Computed values

Formula, Space group, System, Theory, Remark, Axial ¹⁸³W hyperfine coupling b (A∥ = a + 2b) [MHz]
cubic gallium monoarsenide, -, "substitutional W impurity at the Ga site, charge +1, spin 1, about Td symmetry, nucleus: W with 4 As at 2.46 Å, part of the defect and with the most spin", DD-PBE0 on HSE06 geometries, "transition-metal guests' couplings missed their lab check; the orbital term is left out, and may be large; the isotropic part lacks core polarization", 0.00
monoclinic hafnium(IV) oxide, P2₁/c, "defect pair of a substitutional W impurity at the Hf site and a substitutional Al impurity at the Hf site, charge -1, spin 1, about C1 symmetry, nucleus: W with 7 O at 2.04 to 2.20 Å, part of the defect and with the most spin", r2SCAN on HSE06 geometries, "transition-metal guests' couplings missed their lab check; the orbital term is left out, and may be large; the isotropic part lacks core polarization; in a test radical the isotropic part was over 25% off the all-electron value", -8.24